| Formula | Symmetry | Case | Functional | Remark | Result |
|---|---|---|---|---|---|
| bare Ru(0001) surface | - | reaction AlMe2* → AlMe* + Me* (further dissociation; following AlMe3 → AlMe2* + Me*; the grafted Al is bonded to three Ru of the surface), 1.01 nm² supercell | transition-state theory on RPBE//r2SCAN+rVV10 | not checked against measurements; a higher saddle may lie on the way; a ligand had already left the adsorbed group, unlike in the equation; the starting fragment isn't quite the equation's; the surface rearranged as it relaxed | log10[k(100 °C)/s⁻¹] -6.4; log10[k(200 °C)/s⁻¹] -2.7; log10[k(300 °C)/s⁻¹] -0.3; log10[k(400 °C)/s⁻¹] 1.5 |
| gas-phase electron–SnH2(PH3) collision process yielding the SnH(PH3)⁺ fragment ion, a neutral H atom and 2 free electrons | - | - | B2GP-PLYP-D3(BJ)//ωB97X-D3(BJ) | not checked against measurements | 0 K thermochemical threshold energy 8.93 eV |
| an extra Zn atom in amorphous MgAl2O4 | - | mean over cells' lowest sites | DFT (r2SCAN) | not checked against measurements; a learned potential made the glass | (0/2+) CTL above the VBM 2.87 eV |
| monoclinic HfO2(-111) ALD starting surface with 2.3 terminal hydroxyls and 2.3 bridging hydroxyls (OH) per nm² | - | reaction O-H* + HfBr4 → O-HfBr3* + HBr (first ligand exchange), 1.31 nm² supercell | r2SCAN+rVV10 | - | zero-point correction to E_ads before reaction 0.02 eV |
| amorphous ternary oxide containing indium and gallium in a mole ratio of 1 to 2 | - | O atom (neighbours Ga at 1.96 Å (which has 6 O), Ga at 1.98 Å (5 O), In at 2.18 Å (6 O), In at 2.26 Å (5 O)), melt-quench model no. 1, without defects | HSE06 ΔSCF on r2SCAN geometries | not checked against measurements; a learned potential made the glass | O 1s BE shift vs. mean O BE of the defect-free film 0.18 eV |
| amorphous SiO2 with 4.1 OH/nm² | - | reaction [CH3O3S]* + Hf(NMe2)4 → NMe2* + [CH3O3S]Hf(NMe2)3 (Hf(NMe2)4 = tetrakis(dimethylamido)hafnium) at a full inhibitor layer of methanesulfonic acid (bound by MeSO3H + OH* → CH3SO3* + H2O; 3.4 per nm²), 1.45 nm² slab cell, gas phase at 10 Pa | transition-state theory on ωB97M-V//r2SCAN+rVV10 | not checked against measurements; an unconfirmed saddle; one patch of a glass that a learned potential made; the slab has a lower form; with estimated vibrations | E_a(from adsorbed state, 250 °C) in the Arrhenius rate law 0.61 eV; log10 of the forward rate constant from the adsorbed state (s⁻¹) at 250 °C 7.2; log10 of the reverse rate constant in s⁻¹ at 250 °C -0.3; log10 of the reactive sticking probability at 250 °C -6.2 |
| bare Ru(0001) versus amorphous SiO2 with 4.1 OH per nm² | - | initial uptake of tricarbonyl(1,3-cyclohexadiene)ruthenium with no inhibitor, precursor at 10 Pa | transition-state theory on optB88-vdW//r2SCAN+rVV10 (no better than guessing on published processes) | r2SCAN+rVV10 missed its lab check on sticking probabilities; first steps on ideal surfaces, not a film's selectivity; one patch of a glass that a learned potential made; the limits are for a further step that takes 1 s or no time; the slab has a lower form; this approach missed its lab check on selectivity; uptake on Ru(0001) may be too high; uptake on SiO2 may be too low | lower bound on log10 of the ratio of uptake rates, Ru(0001) to SiO2, at 150 °C 1.5; lower bound on log10 of the ratio of uptake rates, Ru(0001) to SiO2, at 250 °C 2.3; lower bound on log10 of the ratio of uptake rates, Ru(0001) to SiO2, at 350 °C 2.8; upper limit of the log10 uptake-rate ratio Ru(0001)/SiO2 at 150 °C 10.0; upper limit of the log10 uptake-rate ratio Ru(0001)/SiO2 at 250 °C 10.7; upper limit of the log10 uptake-rate ratio Ru(0001)/SiO2 at 350 °C 9.7 |
| amorphous In-Ga-Zn oxide (In:Ga:Zn = 1:2:1) | - | In atom (neighbours O at 2.08, 2.08, 2.14, 2.19 and 2.20 Å; nearest metal Ga at 3.23 Å), defect-free, quenched sample 3 | r2SCAN ΔSCF | not checked against measurements; a learned potential made the glass | In 3d BE shift vs. mean In BE of the defect-free film 0.36 eV |
| elementary step Ir(C2H5)Cl2* + H* → IrCl2* + C2H6* on Ir(111) | - | - | harmonic transition-state theory on RPBE//rev-vdW-DF2 | a bond is so stretched that an adsorbate may be little more than its pieces | log10(k_rev/s⁻¹) at 300 °C, per site at unit coverages 2.9 |
| Rb dissolved interstitially in low-k organosilicate glass (SiCOH) with two CH3 groups for every three Si | - | Fermi energy at midgap | HSE06 on r2SCAN geometries | not checked against measurements; the glass is a bond-switching model | minimum-energy charge state q 1 e |
| HfZrO4 | Pc | Ga on Hf's site, net spin 1 μB at charge 0 and 0 μB at charge -1 | DD-r2SCAN | the same atoms are lower as another defect; the host also self-traps holes; such values missed their lab check | optical ionization energy (vertical) for hole detrapping from charge 0 2.76 eV |
| N dangling bond (backed by two Si) with Se in place of the N near the interface of SiO2 on Si3N4 | - | at a depth of 6.0 Å in amorphous Si3N4 from interface 2 | hybrid DFT (HSE06) | one site in one model | total spin magnetic moment (q = +2) 0.00 μB; shortest bond length of the Se atom, to N, charge state +2 1.925 angstrom; IAO charge on the selenium atom (q = +2) 0.18 e |
| biaxially strained H-covered Si(001)-(2×1), ε = +3.0% | - | reaction Si2H6(g) + H* → SiH3* + SiH4(g) (exchange with a surface group; the molecule's Si atom gives one of its own H atoms to the leaving group, and takes the surface's) at a surface Si atom, 2.51 nm² supercell | transition-state theory on HSE06-D3(BJ)//r2SCAN+rVV10 | not checked against measurements | log10 of the gas-surface reaction rate in s⁻¹ per free site at a reactant gas pressure of 1 Torr and 400 °C -7.5; log10 of the gas-surface reaction rate in s⁻¹ per free site at a reactant gas pressure of 1 Torr and 600 °C -5.1; log10 of the gas-surface reaction rate in s⁻¹ per free site at a reactant gas pressure of 1 Torr and 800 °C -3.5; log10 of the gas-surface reaction rate in s⁻¹ per free site at a reactant gas pressure of 1 Torr and 1000 °C -2.4; log10 of the rate coefficient in s⁻¹ for crossing the barrier out of the adsorbed state at 400 °C -0.8; log10 of the rate coefficient in s⁻¹ for crossing the barrier out of the adsorbed state at 600 °C 2.3 |
| gaseous AlH(CF3) | - | name: hydrido(trifluoromethyl)aluminium | ωB97M-V without VV10//ωB97X-D3(BJ) | - | dipole moment μ 2.74 D |
| transition state of the gas-phase ligand exchange NiCp2 + Al(CH3)3 → Ni(CH3)Cp + Al(CH3)2Cp | - | triplet-state reaction, step 1 out of 2 | ωB97X-D3(BJ) | - | Ni–C distance (bond broken in the reaction) 2.12 angstrom; Mayer bond order (MBO) of the Ni–C bond cleaved during the reaction 1.31; Al–C distance (bond broken in the reaction) 1.99 angstrom; Mayer bond order (MBO) of the Al–C bond cleaved during the reaction 1.00; nickel–carbon distance for the bond that the reaction forms 2.93 angstrom; Mayer bond order of the new Ni–C bond made by the reaction 0.08 |
| rutile-phase TiO2 containing 2 Ga in place of Ti and 1 vacant O site per 8 formula units | - | most stable configuration found, (101)-oriented film pseudomorphic on RuO2, P1 symmetry, axes of the ideal rutile cell | DFT-PBEsol | not checked against measurements; for one orientation of the dopants | a 4.606 angstrom; length of lattice vector b 4.468 angstrom; lattice parameter c 2.985 angstrom; V per formula unit 30.70 Å^3; maximum angular distortion of the unit cell from 90° 1.7 degrees |